Calculated properties

HSE06 hybrid DFT predicts that a V_N–H pair near the SiO2/GaN heterointerface on the polar faces (3.9 Å deep in GaN, interface 1, Ga-face (0001) GaN/SiO2) (remark: one site in one model) has a total spin moment in charge state 0 of 0.00 μ_B, a length of the shortest bond formed by the H atom, with Ga, charge state 0 of 1.657 Å and an atomic charge of H in the intrinsic atomic orbital basis, charge state 0 of -0.18 e.
HSE06 hybrid DFT predicts that a Ga vacancy near the interface of Al2SiO5 on GaN(0001) (1.5 Å into the GaN from interface 2, the N face, (000-1), of GaN against Al2SiO5, at a site bonded to 4 N) (remark: one site in one model) has a total spin moment in charge state -3 of 0.00 μ_B and a minimum nitrogen–nitrogen separation across the vacancy in the -3 charge state of 3.33 Å.
HSE06 hybrid DFT gives Hf replacing Si near the interface of (100)-oriented orthorhombic Hf0.5Zr0.5O2 on amorphous SiO2 (interface 2, depth 2.1 Å into a-SiO2, 4 oxygen neighbors) (remark: one site in one model) a total spin moment in charge state +1 of 1 μ_B, a length of the shortest bond formed by the Hf atom, with O, charge state +1 of 1.890 Å, an atomic charge of Hf in the intrinsic atomic orbital basis, charge state +1 of 1.65 e and a largest atomic Hirshfeld spin population, on O, charge state +1 of 0.78 μ_B.
HSE06 hybrid DFT gives Pt on Si's site with added H near the interface of Si4O5N2 on Si(001) (3.4 Å into the Si from interface 1) (remark: one site in one model) a total spin moment in charge state +1 of 0.00 μ_B.
HSE06 hybrid DFT gives Ga on Hf's site near the interface of amorphous HfO2 on amorphous In3GaZn2O8 (1.2 Å into the amorphous HfO2 from interface 2, at a site bonded to 6 O) (remark: one site in one model) a total spin moment in charge state 0 of 1 μ_B, a length of the shortest bond formed by the Ga atom, with O, charge state 0 of 1.894 Å, an atomic charge of Ga in the intrinsic atomic orbital basis, charge state 0 of 1.00 e and a largest atomic Hirshfeld spin population, on O, charge state 0 of 0.66 μ_B.
HSE06 hybrid DFT gives a Ga dangling bond (backed by three N) with added Cl near the interface of Si3N4 on the polar faces of Al0.25Ga0.75N (0.6 Å into the Al0.25Ga0.75N from interface 1, the metal face, (0001), of Al0.25Ga0.75N against Si3N4) (remark: one site in one model; the passivant also bonds to other atoms) a total spin moment in charge state +1 of 1 μ_B, a length of the shortest bond formed by the Cl atom, with Ga, charge state +1 of 2.200 Å, an atomic charge of Cl in the intrinsic atomic orbital basis, charge state +1 of -0.16 e and a largest atomic Hirshfeld spin population, on N, charge state +1 of 0.62 μ_B.
HSE06 hybrid DFT predicts that H_i close to the Si(001)–Al2O3 boundary (0.0 Å into the amorphous Al2O3 from interface 2, the lower (001) face of Si against Al2O3, bonded to 1 Si at charge +1, bonded to 1 Si at charge -1) (remark: one site in one model; its rebonding leaves an atom further out short of a bond) has a total spin moment in charge state 0 of 1 μ_B, a length of the shortest bond formed by the H atom, with Si, charge state 0 of 1.483 Å, an atomic charge of H in the intrinsic atomic orbital basis, charge state 0 of -0.07 e and a largest atomic Hirshfeld spin population, on Si, charge state 0 of 0.43 μ_B.
HSE06 hybrid DFT predicts that V_O with 2 added H near the a-HfO2/a-SiO2 interface (in the amorphous SiO2, 0.8 Å away from interface 1) (remark: one site in one model; the passivant doesn't stay bonded at the defect) has a total spin moment in charge state +4 of 0.00 μ_B.